Computed values

AuNiV2 (space group P4/mmm); r²SCAN; elastic stiffness constant C11: 184 GPa; elastic stiffness constant C12: 157 GPa; elastic stiffness constant C13: 129 GPa; elastic stiffness constant C33: 282 GPa; elastic stiffness constant C44: 123 GPa; elastic stiffness constant C66: 147 GPa
Pd3Sr2Si5 (space group Ibam); r²SCAN; elastic stiffness constant C11: 168 GPa; elastic stiffness constant C12: 76.8 GPa; elastic stiffness constant C13: 68.5 GPa; elastic stiffness constant C22: 150 GPa; elastic stiffness constant C23: 82.4 GPa; elastic stiffness constant C33: 150 GPa
Y3Cu2B2N3 (space group I4/mmm); r²SCAN; average net Bader charge per Y atom: 1.92 e; average net Bader charge per Cu atom: -0.09 e; average net Bader charge per B atom: 0.38 e; average net Bader charge per N atom: -2.11 e
ZnRh5Zr6 (space group Immm); r²SCAN; ΔH_f: -0.70 eV per atom
C7H5NO5Pb (space group P21/c); HSE; calculated E_g: 3.69 eV
TiCu3La6Sr2O16 (space group Cmmm); r²SCAN; pressure coefficient of the band gap dE_g/dP: -1.0 meV/GPa; calculated derivative of the band gap with respect to ln V: 0.15 eV; calculated V(∂E_g^dir/∂V): 0.15 eV; log-log slope of magnetic moment versus volume: 0.29; incompressibility K: 150 GPa
PtIrP (space group P21/c); r²SCAN; C_abs/V of a small sphere in water (400–700 nm): 10 μm²/μm³; C_abs/V of a small sphere in water (700–1350 nm): 3.0 μm²/μm³
MgZn2V3O8 (space group C2/m); HSE; largest unsigned sphere-projected magnetic moment among vanadium sites: 1.47 μB
Rh2Rb3Br9 (space group P63/mmc); HSE; calculated E_g: 2.52 eV
IrEuCa2O6 (space group R-3); r²SCAN; net magnetization: 0.40 Bohr magnetons per atom
Co4Cu3TlO12 (space group Im-3); r²SCAN; r2SCAN band gap before spin-orbit correction: 0.37 eV
SnBa2 (space group Pnma); r²SCAN; average atomic basin volume of barium from Bader analysis: 34.7 Å3; average atomic basin volume of tin from Bader analysis: 63.9 Å3